Simulation summary

Calculations on Mg4SeTe3 (R3m) with mBEEF yield a calculated largest energy gap near the Fermi level of 2.908 eV and a calculated energy gap between occupied and unoccupied states of 2.908 eV.
With PBEsol+DMFT, we obtain for Ni3Fe3Cu2 (Cmmm) a largest paramagnetic-state d-shell local moment at long times of 2.397 μ_B and a largest instantaneous d-shell magnetic moment of 2.654 μ_B.
Calculations on Ta3S5 (P1) with LDA (remark: doubtful: it includes the strain energy of another functional's geometry) yield a ΔE_f of -1.29 eV atom⁻¹.
Calculations on the (11-20) face of Al3AgNi (R3m) (d_slab = 7.1 Å) with r2SCAN (remark: doubtful) yield a DOS within ~0.2 eV of E_F of 0.469 states/eV per atom.
With HSE06, we obtain for Mn2Pd3 (I4/mmm) (remark: not the ground state) a DOS within ~0.2 eV of E_F of 0.268 states/eV per atom, a spin polarisation in the vicinity of the Fermi level of -16.60 % and a largest atomic spin magnetic moment of 4.412 μ_B. In experiments on Mn0.80Pd1.20 (alloy, CuAuI type, P4/mmm), the ordered moment is 4.2 μB (for Mn, 298 K, neutron diffraction).
Calculations on UCoAs2 (P4/nmm) with PBEsol yield a DOS within ~0.2 eV of E_F of 1.549 states/eV per atom, a spin polarisation in the vicinity of the Fermi level of 54.47 % and a largest atomic spin magnetic moment of 1.018 μ_B.
With LDA, we obtain for the (101) face of PdCo4Sc5 (P4/mmm) (d_slab = 9.1 Å) an electron work function of 3.11 eV.
With HISS+SOC, we obtain for the (010) face of ZnBe2Te3 (Cc) (d_slab = 6.1 Å) a calculated E_gap of 2.32 eV.
With MACE-MPA-0 (machine-learned potential), we obtain for the (100) face of Pd7Mn3 (C2/m) (d_slab = 6.8 Å) (remark: not the ground state) an E_surf of 1.46 J/m².
With HSE06, we obtain for the (110) surface of LaOH (F-43m) (7.9 Å film) an E_surf of 0.73 J/m².
With r2SCAN+D3(BJ), we obtain for Pb substituting for Ga (site 2 of 2) in InGaSe2 (Pmm2) (1 in 8) an energy of substitution of 1.45 eV.
With r2SCAN, we obtain for V4NiCu3O14 (P1) an electron effective mass of 3.07 m_0.
With revTPSS, we obtain for a 2D sheet of SbSe2 (C2/m) (N = 2 layers) a conduction band minimum below the vacuum level of 4.07 eV.
Calculations on SrGeV2O8 (C2/m) with HSEsol yield a calculated E_gap of 4.62 eV.
Calculations on a neutral Zn vacancy (site 1 of 5) in ordered Mg0.125Zn0.875O (Cm) (32 atoms per supercell) with revTPSS (remark: doubtful: the moment doesn't fit the electron count, so bands are partly filled on this k-mesh) yield a total magnetic moment per cell of 1.867 μ_B and a largest atomic spin magnetic moment of 0.335 μ_B.
With MACE-MPA-0 (machine-learned potential), we obtain for the (110) face of GaRu2V2 (Cmcm) (d_slab = 8.9 Å) an E_surf of 2.45 J/m².
Calculations on Cd2PbSeTe2 (Cm) with HSE12s yield a calculated lowest direct band-gap energy E_dir of 2.169 eV.
With LDA, we obtain for Se substituting for S in CdI2-type SiS2 (5.56% Se-doped) a calculated largest energy gap near the Fermi level of 1.097 eV and a calculated energy gap between occupied and unoccupied states of 1.097 eV.
Calculations on the (10-10) surface of SrPd2In (P63/mmc) (11.9 Å film) with LDA (VWN) yield a DOS within ~0.2 eV of E_F of 0.468 states/eV per atom.
With HISS, we obtain for a neutral Se vacancy (next to 2 Hf and 1 Sn) in a sheet of HfSn2S2Se4 (27-atom cell) (remark: doubtful) a conduction band minimum below the vacuum level of 5.14 eV.
With AM05, we obtain for In2Ni9La (P4/mbm) a magnetic moment of 0.00 μB per atom.
With PBEsol, we obtain for Sn substituting for W in D019 WIr3 (P63/mmc) (1 in 6) a DOS within ~0.4 eV of E_F of 0.480 states/eV per atom.
With PBEsol, we obtain for the (110) face of RuSbP (Pmn21) (d_slab = 10.6 Å) an electron work function of 4.73 eV.
With PBEsol+DMFT, we obtain for InCr4GeC2 (P-6m2) a largest paramagnetic-state d-shell local moment at long times of 0.486 μ_B and a largest instantaneous d-shell magnetic moment of 1.999 μ_B.
Calculations on the (110) face of Ru3Ti5 (P4/mmm) (d_slab = 8.6 Å) with SOGGA yield a DOS within ~0.2 eV of E_F of 0.760 states/eV per atom.
With PBEsol, we obtain for the (110) face of Rh2SrAs2 (P21/c) (d_slab = 7.8 Å) a DOS within ~0.4 eV of E_F of 0.403 states/eV per atom.
With HISS, we obtain for the (010) face of NiPt5Ge3 (Amm2) (d_slab = 11.5 Å) a calculated E_gap of 0.00 eV.
Calculations on a neutral Al vacancy in AlCu2AgSc4 (R-3m) (32 atoms per supercell) with r2SCAN yield an average displacement of first-nearest-neighbor atoms away from the defect site of 0.002 Å and a maximum host-atom displacement of 0.138 Å.
With PBEsol, we obtain for Mg6Ba6AsP5H6 (P31m) a ΔE_f of -0.84 eV atom⁻¹.
Calculations on LuYLi2S4 (I-4m2) with optB88-vdW yield an incompressibility of 59 GPa.
With PBEsol, we obtain for ordered Ga0.5Al0.5As (Imm2) an atomic volume of 18.5 A^3/atom.
With LDA, we obtain for Hf substituting for V in AlB2-type VB2 (P6/mmm) (1 in 8) a DOS within ~0.4 eV of E_F of 0.412 states/eV per atom.